Computed values

C1 Sb1 Ti6 in No. 148 by DFT-HSE06 (remark: without LO-TO splitting) => highest Γ-point phonon frequency 689 1/cm
Ag2 Si1 Te4 Zn1 in No. 82 by PET-OMat-S (machine-learned potential) => formation energy from the elements -0.20 eV/atom
Ba1 S3 in No. 41 by DFT-PBEsol (remark: doubtful) => average electronic part of the relative permittivity 5.413, mean long-wavelength refractive index 2.327
Hf2CS in R-3m by DFT-r2SCAN => cell volume per atom 15.1 Å³/atom
LiSrAs in P4/nmm by PET-OMat-S (machine-learned potential) => Hill-averaged shear modulus GH 28.92 GPa, modulus of elasticity (Hill average) 69.53 GPa, elastic stiffness coefficient c11 84.51 GPa, elastic stiffness coefficient c12 15.63 GPa, elastic stiffness coefficient c13 25.09 GPa, elastic stiffness coefficient c33 53.81 GPa
InAl3Ga3P4Sb3 in Cm, +3% biaxial strain in the (001) plane, other dimensions held by DFT-HSE06 => frequency of the lowest Γ-point optical mode (negative values denote imaginary frequencies) 47.27 1/cm
Co1 Ga1 Ti2 in No. 216 by DFT (LDA) (remark: doubtful: it includes the strain energy of another functional's geometry) => formation energy from the elements -0.27 eV/atom
FeOsRhGe in F-43m by DFT-HSE06 (remark: without LO-TO splitting) => highest Γ-point phonon frequency 244 1/cm